Relaxed structures from a DFT study of these cases:
- a Si dangling bond (backed by three C) with B in place of the Si near the interface of nitrided SiO2 on the polar faces of 4H-SiC
- a Si dangling bond (backed by three C) near the interface of nitrided SiO2 on the polar faces of 4H-SiC

They can include metastable forms and reference structures, such as a clean host or a free molecule. Learned potentials proposed many of the starting structures, and made any amorphous part.

A periodic cell (BC83H2N13O62Si121, charge -1, net moment 1 μB), relaxed in r2SCAN:
282
Lattice="11.0972 0 0 -0.4268 11.089 0 -0.4669 -0.38 26.8402" pbc="T T T"
C 7.987 0.702 0.545
C 2.028 2.059 0.714
C 3.288 7.288 0.696
C 0.21 7.948 0.688
C 10.131 2.939 0.798
C 6.341 6.515 0.757
N 5.006 1.377 0.923
C 1.216 5.058 0.864
N 8.376 8.786 0.886
N 5.407 9.565 0.866
N 2.451 10.249 0.94
N 10.545 10.971 0.896
N 7.096 3.608 0.97
N 4.195 4.285 0.971
N 9.252 5.824 1.004
Si 9.731 1.135 1.313
Si 5.028 7.853 1.286
Si 1.995 8.551 1.336
Si 10.047 9.288 1.3
Si 7.105 10.006 1.259
Si 1.578 0.324 1.365
Si 6.682 1.903 1.355
Si 3.759 2.589 1.367
Si 0.765 3.332 1.429
Si 8.778 4.136 1.435
Si 5.843 4.776 1.44
Si 2.945 5.514 1.431
Si 8.05 7.075 1.407
Si 4.14 10.758 1.366
Si -0.157 6.25 1.47
C 1.579 0.378 3.25
C 9.685 1.133 3.213
C 6.712 1.856 3.242
C 4.995 7.772 3.198
C 1.994 8.496 3.229
C 10.128 9.238 3.21
C 7.131 10.029 3.184
C 4.144 10.733 3.249
C 3.714 2.591 3.259
C 0.747 3.334 3.293
C 8.833 4.087 3.299
C 5.857 4.827 3.302
C 2.884 5.563 3.295
C -0.117 6.287 3.317
C 7.982 7.056 3.278
Si 6.278 0.14 3.882
Si 3.288 0.869 3.896
Si 0.302 1.605 3.89
Si 8.409 2.352 3.895
Si 5.428 3.088 3.904
Si 2.455 3.829 3.919
Si 10.549 4.561 3.928
Si 7.558 5.327 3.926
Si 4.585 6.062 3.91
Si 1.593 6.786 3.914
Si 9.692 7.538 3.91
Si 6.701 8.297 3.864
Si 3.712 9.005 3.869
Si 0.724 9.738 3.878
Si 8.839 10.487 3.85
C 6.278 0.137 5.779
C 3.291 0.874 5.785
C 0.302 1.607 5.778
C 8.414 2.35 5.784
C 5.434 3.091 5.787
C 2.449 3.834 5.798
C 10.55 4.569 5.803
C 7.559 5.323 5.802
C 4.582 6.062 5.793
C 1.59 6.79 5.799
C 9.691 7.536 5.791
C 6.697 8.281 5.767
C 3.713 9.003 5.771
C 0.731 9.736 5.772
C 8.839 10.48 5.753
Si 1.584 0.37 6.404
Si 9.691 1.109 6.4
Si 6.708 1.858 6.422
Si 3.729 2.6 6.417
Si 0.737 3.335 6.416
Si 8.835 4.083 6.414
Si 5.854 4.822 6.426
Si 2.879 5.564 6.424
Si -0.126 6.304 6.418
Si 7.981 7.049 6.423
Si 4.997 7.783 6.422
Si 2.011 8.513 6.428
Si 10.121 9.258 6.415
Si 7.131 9.998 6.41
Si 4.143 10.729 6.415
C 1.587 0.366 8.28
C 9.692 1.105 8.275
C 6.708 1.861 8.306
C 3.734 2.603 8.291
C 0.737 3.339 8.292
C 8.829 4.089 8.281
C 5.85 4.819 8.307
C 2.881 5.564 8.298
C -0.13 6.31 8.29
C 7.984 7.044 8.307
C 4.997 7.778 8.305
C 2.011 8.512 8.321
C 10.124 9.261 8.302
C 7.13 9.994 8.295
C 4.141 10.729 8.304
Si -0.115 -0.105 8.941
Si 7.988 0.625 8.945
Si 4.999 1.365 8.946
Si 2.036 2.081 8.896
Si 10.094 2.839 8.878
Si 7.133 3.591 8.945
Si 1.167 5.099 8.903
Si 9.269 5.807 8.945
Si 6.275 6.545 8.949
Si 8.416 8.772 8.943
Si 4.147 4.328 8.955
Si 3.297 7.282 8.973
Si 0.297 8.024 8.96
Si 5.422 9.497 8.95
Si 2.434 10.236 8.961
C 10.086 2.837 10.726
C -0.107 -0.095 10.842
C 7.989 0.623 10.832
C 4.993 1.367 10.837
C 2.045 2.072 10.755
C 7.14 3.592 10.836
C 1.17 5.112 10.762
C 9.27 5.806 10.837
C 6.279 6.532 10.826
C 8.426 8.781 10.82
C 5.409 9.495 10.832
C 4.148 4.329 10.86
C 3.301 7.278 10.871
C 0.289 8.021 10.866
C 2.426 10.232 10.869
Si 0.733 3.34 11.164
Si 9.701 1.139 11.446
Si 1.59 0.395 11.509
Si 6.707 1.861 11.451
Si 3.708 2.603 11.47
Si 8.864 4.074 11.45
Si 5.868 4.824 11.483
Si 2.857 5.555 11.501
Si -0.127 6.282 11.499
Si 7.968 7.072 11.459
Si 5.046 7.769 11.534
Si 2.002 8.492 11.498
Si 10.118 9.279 11.48
Si 7.111 9.96 11.482
Si 4.146 10.724 11.468
C 0.733 3.334 12.889
C 9.71 1.16 13.344
C 6.689 1.858 13.32
C 7.921 7.13 13.313
C 3.69 2.611 13.38
C 8.888 4.072 13.373
C 5.905 4.827 13.395
C 2.841 5.523 13.44
B 6.698 8.261 13.438
C 1.996 8.485 13.385
C 10.116 9.314 13.388
C 7.087 9.901 13.359
C 4.14 10.71 13.359
C 1.593 0.418 13.498
C -0.148 6.268 13.454
C 5.089 7.757 13.45
Si 0.35 1.837 13.908
Si 8.4 2.363 13.932
Si 2.219 3.748 13.899
Si -0.383 4.395 13.909
Si 7.641 5.387 13.924
Si 3.745 8.968 13.942
Si 8.766 10.514 13.945
Si 6.274 0.101 13.95
Si 3.339 0.883 14.011
Si 5.431 3.12 13.99
Si 9.615 7.605 13.957
Si 4.595 6.007 14.061
Si 1.564 6.742 14.081
Si 0.725 9.741 14.07
C 0.732 3.307 15.206
O 3.638 0.967 15.642
O 8.386 2.187 15.576
O 7.921 5.478 15.552
O 3.5 8.95 15.57
O 8.558 10.726 15.592
N 6.302 0.391 15.703
O 4.577 5.684 15.708
N 9.481 7.802 15.683
N 5.383 3.095 15.758
N 0.738 9.437 15.827
N 1.628 6.805 15.869
Si 7.924 0.742 16.19
Si 5.064 1.454 16.292
H 0.717 3.282 16.296
Si 2.139 8.447 16.289
Si 8.967 6.343 16.429
Si 5.022 4.491 16.728
O 10.341 5.463 16.703
Si -0.627 8.789 16.698
Si 0.598 6.271 17.172
O 6.125 5.151 17.74
O 0.019 7.696 17.734
O 7.926 0.862 17.776
O 3.918 3.93 17.831
O 8.221 6.774 17.774
O 2.585 8.431 17.826
O 9.765 9.705 17.841
O 4.908 1.511 17.916
Si 6.871 6.34 18.531
O 1.147 5.664 18.604
Si 4.002 2.59 18.746
O 5.945 7.664 18.701
O 0.276 0.669 18.849
O 2.517 1.996 18.98
Si 10.008 10.481 19.226
Si 7.622 0.382 19.273
O 6.031 10.334 19.332
Si 2.462 8.859 19.358
O 2.069 10.428 19.388
Si 1.722 0.75 19.58
Si 5.529 8.832 19.743
O 9.002 -0.236 19.809
O 7.426 5.813 19.952
Si 0.676 6.383 20.017
O 3.94 8.782 20.002
O 7.402 1.73 20.14
O 10.135 6.221 20.124
O 1.427 7.842 20.101
O 4.628 2.807 20.217
O -0.38 9.815 20.568
Si 8.8 5.519 20.752
O 8.925 3.889 20.864
O 6.216 8.442 21.15
O 1.419 0.87 21.185
Si 7.916 2.704 21.338
O 1.186 5.656 21.384
Si 5.127 2.612 21.735
Si 0.209 10.676 21.833
O 6.547 3.379 21.91
O 5.435 1.068 22.152
O 8.575 6.126 22.227
O 7.595 10.415 22.166
O 8.649 1.83 22.495
Si 6.601 9.199 22.506
O 3.984 3.114 22.75
O 10.525 0.042 22.783
O 1.262 9.904 22.799
Si 8.968 0.323 23.002
Si 1.289 5.782 22.986
O 5.309 9.807 23.259
O 2.342 6.921 23.44
Si 5.28 0.238 23.533
O 1.831 4.372 23.536
Si 7.728 6.601 23.494
O 7.33 8.153 23.455
O 6.396 5.694 23.667
O -0.1 6.124 23.73
O 3.718 0.226 23.869
Si 3.181 3.659 24.03
Si 2.036 10.357 24.156
O 8.618 0.009 24.571
O 4.587 7.314 24.68
O 6.139 0.872 24.774
O 4.195 4.678 24.775
Si 5.293 5.858 24.827
O 8.635 6.53 24.811
Si 2.99 7.521 24.785
O 2.575 9.057 24.927
O 1.505 0.13 25.123
O 2.643 2.533 25.061
Si 10.127 6.048 25.094
O -0.055 2.155 25.206
O 8.27 2.366 25.345
Si 7.599 0.865 25.515
O 9.983 4.465 25.456
Si 1.422 1.651 25.681
Si 9.734 2.908 25.822
O 2.531 6.7 26.116
O -0.286 7.144 26.115
O 6.125 5.864 26.205
H 0.795 4.684 26.614

A periodic cell (BC83H2N13O62Si121), relaxed in r2SCAN:
282
Lattice="11.0972 0 0 -0.4268 11.089 0 -0.4669 -0.38 26.8402" pbc="T T T"
C 7.987 0.701 0.546
C 2.028 2.059 0.715
C 3.287 7.287 0.696
C 0.21 7.947 0.688
C 10.131 2.939 0.799
C 6.342 6.514 0.757
N 5.006 1.377 0.926
C 1.217 5.057 0.866
N 8.376 8.785 0.889
N 5.407 9.565 0.868
N 2.451 10.249 0.944
N 10.545 10.97 0.9
N 7.096 3.607 0.974
N 4.194 4.284 0.975
N 9.252 5.823 1.008
Si 9.73 1.135 1.31
Si 5.029 7.852 1.282
Si 1.995 8.55 1.334
Si 10.048 9.288 1.298
Si 7.105 10.007 1.256
Si 1.578 0.324 1.363
Si 6.682 1.902 1.353
Si 3.759 2.588 1.364
Si 0.765 3.331 1.428
Si 8.778 4.135 1.433
Si 5.843 4.776 1.438
Si 2.945 5.514 1.429
Si 8.05 7.075 1.405
Si 4.14 10.757 1.363
Si -0.157 6.249 1.468
C 9.685 1.133 3.215
C 6.712 1.856 3.244
C 4.995 7.772 3.199
C 1.994 8.496 3.231
C 10.128 9.238 3.212
C 7.131 10.028 3.186
C 1.579 0.378 3.252
C 3.714 2.591 3.261
C 0.747 3.333 3.295
C 8.833 4.087 3.301
C 5.857 4.827 3.304
C 2.884 5.563 3.297
C -0.117 6.286 3.319
C 7.982 7.056 3.28
C 4.144 10.732 3.251
Si 8.84 10.486 3.847
Si 6.278 0.139 3.879
Si 3.289 0.869 3.893
Si 0.301 1.604 3.888
Si 8.409 2.352 3.892
Si 5.428 3.088 3.901
Si 2.455 3.828 3.916
Si 10.549 4.56 3.925
Si 7.559 5.327 3.923
Si 4.585 6.062 3.906
Si 1.593 6.786 3.91
Si 9.692 7.537 3.907
Si 6.701 8.296 3.86
Si 3.712 9.005 3.864
Si 0.724 9.738 3.875
C 6.278 0.137 5.781
C 3.292 0.873 5.787
C 0.302 1.607 5.781
C 8.414 2.35 5.787
C 5.434 3.091 5.79
C 2.449 3.834 5.801
C 10.55 4.569 5.805
C 7.559 5.323 5.804
C 4.582 6.061 5.794
C 1.589 6.79 5.802
C 9.691 7.536 5.793
C 6.697 8.281 5.769
C 3.713 9.003 5.773
C 0.73 9.736 5.774
C 8.839 10.48 5.755
Si 1.583 0.37 6.4
Si 9.691 1.109 6.396
Si 6.709 1.858 6.417
Si 3.729 2.599 6.413
Si 0.737 3.335 6.412
Si 8.835 4.084 6.41
Si 5.854 4.821 6.421
Si 2.878 5.563 6.418
Si -0.126 6.303 6.414
Si 7.981 7.049 6.415
Si 4.997 7.783 6.414
Si 2.011 8.512 6.423
Si 10.121 9.258 6.41
Si 7.131 9.998 6.402
Si 4.143 10.729 6.41
C 1.587 0.366 8.281
C 9.691 1.105 8.278
C 6.709 1.86 8.309
C 3.734 2.603 8.293
C 0.737 3.339 8.295
C 8.829 4.09 8.286
C 5.85 4.818 8.31
C 2.88 5.564 8.3
C -0.132 6.309 8.294
C 7.984 7.045 8.308
C 4.996 7.778 8.306
C 2.011 8.511 8.324
C 10.124 9.261 8.304
C 7.13 9.994 8.297
C 4.141 10.728 8.307
Si -0.114 -0.104 8.936
Si 7.988 0.625 8.938
Si 4.998 1.366 8.941
Si 2.035 2.081 8.893
Si 10.095 2.839 8.875
Si 7.133 3.59 8.94
Si 1.165 5.097 8.9
Si 9.267 5.808 8.938
Si 6.275 6.544 8.937
Si 8.417 8.773 8.933
Si 5.422 9.497 8.938
Si 4.145 4.327 8.95
Si 3.296 7.281 8.961
Si 0.297 8.023 8.955
Si 2.432 10.237 8.956
C 10.085 2.839 10.727
C -0.107 -0.094 10.842
C 7.989 0.625 10.843
C 4.993 1.366 10.837
C 2.043 2.073 10.756
C 7.138 3.592 10.836
C 1.167 5.113 10.764
C 9.268 5.807 10.849
C 6.278 6.541 10.829
C 8.422 8.78 10.823
C 5.417 9.488 10.835
C 4.147 4.329 10.86
C 3.293 7.275 10.878
C 0.287 8.021 10.866
C 2.426 10.232 10.868
Si 0.732 3.339 11.166
Si 9.709 1.143 11.448
Si 7.983 7.058 11.434
Si 1.591 0.398 11.508
Si 6.7 1.865 11.452
Si 3.705 2.601 11.469
Si 8.862 4.067 11.453
Si 5.865 4.819 11.478
Si 2.851 5.545 11.503
Si -0.123 6.284 11.503
Si 5.009 7.759 11.489
Si 1.995 8.499 11.498
Si 10.125 9.283 11.477
Si 7.121 9.984 11.453
Si 4.142 10.726 11.465
C 0.73 3.337 12.892
C 9.707 1.16 13.344
C 6.689 1.851 13.321
C 7.893 7.158 13.32
C 3.688 2.612 13.379
C 8.885 4.073 13.374
C 5.904 4.82 13.39
C 2.842 5.527 13.442
C 5.126 7.773 13.448
C 2.002 8.484 13.382
C 10.125 9.318 13.386
C 7.078 9.862 13.366
C 4.135 10.712 13.356
C 1.593 0.42 13.498
C -0.154 6.271 13.458
B 6.702 8.262 13.535
Si 0.351 1.838 13.913
Si 8.398 2.362 13.937
Si 2.217 3.747 13.906
Si -0.385 4.395 13.917
Si 7.631 5.38 13.922
Si 3.744 8.979 13.939
Si 8.78 10.511 13.944
Si 6.258 0.102 13.956
Si 3.334 0.888 14.013
Si 5.427 3.113 13.995
Si 9.624 7.62 13.963
Si 4.601 5.99 14.062
Si 1.562 6.742 14.09
Si 0.736 9.744 14.075
C 0.731 3.307 15.212
O 7.932 5.502 15.536
O 3.637 0.964 15.639
O 8.383 2.189 15.578
O 3.515 8.916 15.561
O 8.533 10.726 15.576
N 6.298 0.392 15.699
O 4.582 5.688 15.703
N 9.48 7.814 15.68
N 5.382 3.097 15.757
N 0.753 9.431 15.822
N 1.631 6.797 15.87
Si 7.917 0.748 16.199
Si 5.059 1.457 16.298
H 0.716 3.281 16.302
Si 2.149 8.434 16.296
Si 8.972 6.354 16.438
Si 5.024 4.493 16.736
O 10.34 5.468 16.697
Si -0.615 8.795 16.701
Si 0.6 6.267 17.18
O 6.135 5.16 17.726
O 0.022 7.696 17.728
O 7.918 0.861 17.779
O 3.921 3.932 17.831
O 8.212 6.791 17.767
O 2.598 8.419 17.827
O 9.782 9.724 17.826
O 4.907 1.514 17.916
Si 6.868 6.348 18.537
O 1.147 5.661 18.606
O 5.934 7.665 18.703
Si 3.999 2.591 18.754
O 0.264 0.685 18.86
O 2.515 1.996 18.97
Si 10.009 10.486 19.229
Si 7.615 0.376 19.28
O 6.017 10.336 19.324
Si 2.459 8.86 19.359
O 2.055 10.426 19.355
Si 1.719 0.751 19.578
Si 5.522 8.836 19.749
O 8.991 -0.263 19.797
O 7.431 5.814 19.948
Si 0.676 6.379 20.026
O 3.933 8.789 20.009
O 7.408 1.726 20.142
O 10.136 6.217 20.119
O 1.422 7.841 20.092
O 4.628 2.806 20.219
O -0.376 9.817 20.565
Si 8.803 5.516 20.756
O 8.925 3.887 20.859
O 6.219 8.448 21.148
O 1.436 0.861 21.184
Si 7.917 2.704 21.341
O 1.19 5.655 21.388
Si 5.127 2.612 21.741
Si 0.214 10.675 21.835
O 6.547 3.381 21.906
O 5.436 1.069 22.153
O 8.576 6.123 22.227
O 7.597 10.419 22.165
O 8.65 1.833 22.499
Si 6.604 9.202 22.508
O 10.528 0.048 22.778
O 3.984 3.116 22.751
O 1.261 9.898 22.802
Si 8.971 0.325 23.004
Si 1.293 5.781 22.993
O 5.311 9.807 23.259
O 2.348 6.92 23.442
Si 5.279 0.236 23.534
O 1.83 4.371 23.542
Si 7.729 6.602 23.495
O 7.336 8.155 23.452
O 6.396 5.697 23.667
O -0.098 6.127 23.732
O 3.718 0.223 23.869
Si 3.183 3.659 24.035
Si 2.036 10.354 24.159
O 8.622 0.01 24.572
O 4.59 7.314 24.694
O 6.139 0.87 24.776
O 4.196 4.677 24.78
Si 5.295 5.857 24.829
O 8.635 6.53 24.813
Si 2.993 7.52 24.789
O 2.575 9.055 24.933
O 1.505 0.127 25.126
O 2.646 2.532 25.065
Si 10.127 6.049 25.094
O -0.055 2.154 25.207
O 8.269 2.367 25.348
Si 7.6 0.865 25.512
O 9.985 4.466 25.46
Si 1.423 1.65 25.679
Si 9.735 2.909 25.82
O 2.528 6.698 26.119
O -0.287 7.144 26.118
O 6.13 5.858 26.207
H 0.794 4.683 26.616

A periodic cell (BC83H2N13O62Si121, charge +1, net moment 1 μB), relaxed in r2SCAN:
282
Lattice="11.0972 0 0 -0.4268 11.089 0 -0.4669 -0.38 26.8402" pbc="T T T"
C 7.986 0.699 0.542
C 2.027 2.056 0.712
C 3.285 7.283 0.687
C 0.21 7.943 0.681
C 10.13 2.937 0.794
C 6.341 6.51 0.751
N 5.006 1.375 0.925
C 1.216 5.054 0.864
N 8.376 8.783 0.887
N 5.406 9.564 0.866
N 2.451 10.248 0.943
N 10.544 10.968 0.898
N 7.095 3.604 0.972
N 4.193 4.281 0.974
N 9.25 5.821 1.008
Si 7.105 10.007 1.246
Si 9.728 1.134 1.301
Si 6.682 1.899 1.345
Si 5.028 7.852 1.272
Si 1.995 8.551 1.327
Si 10.047 9.287 1.289
Si 1.577 0.323 1.354
Si 3.757 2.584 1.356
Si 0.764 3.327 1.421
Si 8.778 4.131 1.425
Si 5.842 4.772 1.432
Si 2.945 5.51 1.422
Si 8.051 7.073 1.398
Si 4.14 10.756 1.355
Si -0.157 6.245 1.461
C 1.579 0.375 3.249
C 9.685 1.131 3.212
C 6.711 1.853 3.241
C 4.994 7.769 3.194
C 1.994 8.493 3.227
C 10.128 9.235 3.208
C 7.13 10.025 3.183
C 4.143 10.73 3.248
C 3.713 2.588 3.258
C 0.746 3.33 3.292
C 8.832 4.084 3.298
C 5.856 4.824 3.302
C 2.882 5.56 3.294
C -0.119 6.284 3.316
C 7.98 7.053 3.277
Si 8.838 10.486 3.84
Si 6.277 0.138 3.873
Si 3.287 0.867 3.888
Si 0.299 1.603 3.882
Si 8.407 2.35 3.886
Si 5.426 3.086 3.895
Si 2.453 3.826 3.91
Si 10.547 4.558 3.919
Si 7.557 5.325 3.917
Si 4.583 6.059 3.901
Si 1.591 6.783 3.905
Si 9.691 7.535 3.901
Si 6.7 8.296 3.854
Si 3.711 9.005 3.859
Si 0.722 9.738 3.87
C 6.278 0.134 5.778
C 3.291 0.87 5.785
C 0.302 1.604 5.778
C 8.414 2.347 5.784
C 5.434 3.088 5.788
C 2.449 3.831 5.798
C 10.55 4.565 5.803
C 7.559 5.319 5.801
C 4.582 6.058 5.792
C 1.589 6.787 5.799
C 9.691 7.533 5.791
C 6.697 8.278 5.766
C 3.713 9 5.77
C 0.73 9.732 5.772
C 8.839 10.476 5.751
Si 1.585 0.367 6.396
Si 9.692 1.105 6.393
Si 6.71 1.853 6.414
Si 3.73 2.595 6.41
Si 0.739 3.331 6.408
Si 8.836 4.079 6.407
Si 5.855 4.817 6.417
Si 2.879 5.559 6.415
Si -0.125 6.298 6.411
Si 7.982 7.044 6.412
Si 4.997 7.778 6.411
Si 2.012 8.508 6.421
Si 10.122 9.253 6.407
Si 7.132 9.993 6.399
Si 4.144 10.725 6.407
C 1.585 0.364 8.28
C 9.689 1.103 8.276
C 6.707 1.858 8.308
C 3.733 2.602 8.291
C 0.736 3.337 8.293
C 8.828 4.088 8.284
C 5.849 4.816 8.308
C 2.879 5.562 8.299
C -0.133 6.307 8.293
C 7.982 7.043 8.306
C 4.995 7.775 8.305
C 2.01 8.509 8.323
C 10.123 9.259 8.303
C 7.129 9.992 8.295
C 4.139 10.726 8.306
Si -0.114 -0.108 8.938
Si 7.988 0.62 8.938
Si 4.999 1.362 8.942
Si 2.036 2.077 8.894
Si 10.095 2.835 8.875
Si 7.134 3.587 8.941
Si 1.167 5.094 8.9
Si 9.268 5.804 8.94
Si 6.276 6.541 8.938
Si 8.418 8.769 8.934
Si 5.423 9.492 8.939
Si 4.147 4.323 8.951
Si 3.297 7.277 8.962
Si 0.297 8.019 8.957
Si 2.433 10.233 8.957
C 10.082 2.838 10.726
C -0.109 -0.095 10.842
C 7.986 0.624 10.842
C 4.991 1.365 10.837
C 2.043 2.07 10.756
C 7.137 3.591 10.836
C 1.165 5.113 10.764
C 9.267 5.806 10.849
C 6.276 6.541 10.828
C 8.42 8.779 10.822
C 5.414 9.486 10.834
C 4.146 4.328 10.859
C 3.292 7.273 10.877
C 0.285 8.019 10.865
C 2.424 10.231 10.868
Si 0.727 3.341 11.168
Si 7.979 7.059 11.439
Si 1.587 0.398 11.515
Si 9.705 1.144 11.453
Si 6.697 1.867 11.457
Si 3.701 2.603 11.475
Si 8.859 4.068 11.459
Si 5.862 4.82 11.484
Si 2.847 5.545 11.509
Si -0.127 6.284 11.51
Si 5.005 7.759 11.495
Si 1.99 8.499 11.503
Si 10.12 9.284 11.482
Si 7.117 9.985 11.458
Si 4.138 10.727 11.471
C 0.73 3.334 12.893
C 9.706 1.157 13.345
C 6.688 1.85 13.322
C 7.892 7.157 13.321
C 3.688 2.612 13.38
C 8.885 4.07 13.375
C 5.904 4.819 13.391
C 2.841 5.525 13.443
C 5.125 7.771 13.449
C 2.001 8.482 13.382
C 10.123 9.316 13.386
C 7.076 9.86 13.366
C 4.134 10.711 13.357
C 1.591 0.418 13.498
C -0.154 6.268 13.46
B 6.698 8.263 13.538
Si 0.348 1.838 13.92
Si 8.396 2.362 13.946
Si 2.214 3.747 13.914
Si -0.386 4.394 13.927
Si 7.63 5.38 13.929
Si 3.739 8.979 13.945
Si 6.255 0.103 13.965
Si 3.332 0.888 14.02
Si 5.425 3.115 14.006
Si 9.621 7.62 13.971
Si 8.777 10.51 13.951
Si 4.599 5.988 14.072
Si 1.559 6.742 14.101
Si 0.732 9.742 14.084
C 0.729 3.304 15.216
O 7.935 5.5 15.537
O 3.636 0.965 15.642
O 8.382 2.186 15.582
O 3.511 8.918 15.563
O 8.529 10.726 15.578
N 6.295 0.393 15.702
O 4.58 5.684 15.705
N 9.476 7.814 15.683
N 5.381 3.097 15.761
N 0.749 9.428 15.823
N 1.632 6.798 15.873
Si 7.915 0.747 16.21
Si 5.057 1.457 16.308
H 0.714 3.277 16.305
Si 2.147 8.435 16.307
Si 8.973 6.351 16.445
Si 5.024 4.494 16.747
O 10.345 5.467 16.687
Si -0.62 8.795 16.709
Si 0.602 6.264 17.187
O 6.14 5.161 17.725
O 0.021 7.694 17.727
O 7.913 0.859 17.786
O 3.92 3.931 17.835
O 8.217 6.785 17.773
O 2.597 8.423 17.833
O 9.773 9.722 17.828
O 4.906 1.515 17.922
Si 6.872 6.346 18.546
O 1.15 5.658 18.607
O 5.939 7.664 18.704
Si 3.999 2.593 18.766
O 0.275 0.674 18.851
O 2.517 1.996 18.979
Si 10.012 10.485 19.232
Si 7.617 0.376 19.294
O 6.023 10.333 19.334
Si 2.463 8.859 19.371
O 2.066 10.426 19.368
Si 1.722 0.748 19.585
O 8.999 -0.253 19.803
Si 5.528 8.831 19.756
O 7.434 5.807 19.952
Si 0.679 6.374 20.031
O 3.938 8.78 20.013
O 7.409 1.729 20.148
O 10.14 6.213 20.121
O 1.424 7.836 20.095
O 4.635 2.814 20.224
O -0.372 9.81 20.562
Si 8.807 5.514 20.762
O 8.93 3.886 20.87
O 1.428 0.859 21.188
O 6.225 8.438 21.153
Si 7.922 2.703 21.35
O 1.196 5.647 21.389
Si 5.132 2.613 21.747
Si 0.214 10.666 21.835
O 6.553 3.378 21.919
O 5.434 1.066 22.152
O 8.579 6.131 22.229
O 7.59 10.419 22.166
O 8.659 1.829 22.503
Si 6.601 9.198 22.511
O 10.527 0.03 22.781
O 3.988 3.116 22.756
O 1.265 9.891 22.8
Si 8.973 0.319 23.003
Si 1.299 5.776 22.992
O 5.304 9.801 23.257
O 2.357 6.913 23.44
Si 5.276 0.232 23.53
Si 7.73 6.606 23.496
O 7.334 8.158 23.463
O 1.831 4.367 23.551
O 6.398 5.699 23.668
O -0.091 6.128 23.731
O 3.716 0.221 23.873
Si 3.186 3.657 24.038
Si 2.036 10.349 24.157
O 8.624 0.007 24.573
O 4.593 7.312 24.712
O 6.136 0.865 24.775
O 4.198 4.676 24.787
Si 5.298 5.853 24.828
O 8.637 6.529 24.816
Si 2.994 7.519 24.785
O 2.572 9.052 24.937
O 1.504 0.121 25.128
O 2.65 2.529 25.071
Si 10.129 6.047 25.086
O -0.055 2.151 25.204
O 8.266 2.368 25.348
Si 7.598 0.864 25.502
O 9.989 4.466 25.462
Si 1.423 1.646 25.671
Si 9.734 2.907 25.811
O 2.521 6.694 26.118
O -0.284 7.143 26.117
O 6.136 5.851 26.209
H 0.794 4.68 26.614
